Calculated properties

| Formula | Symmetry | Case | Method | Remark | Log10 of the vacancies per host atom needed to trap half of the He (100 °C) | Log10 of the vacancies per host atom needed to trap half of the He (400 °C) | Log10 of the vacancies per host atom needed to trap half of the He (800 °C) |
|---|---|---|---|---|---|---|---|
| hexagonal WC | P-6m2 | He trapped at a vacancy of C | PBEsol on rescaled r2SCAN geometries | not checked against measurements | -23.6 | -13.7 | -9.1 |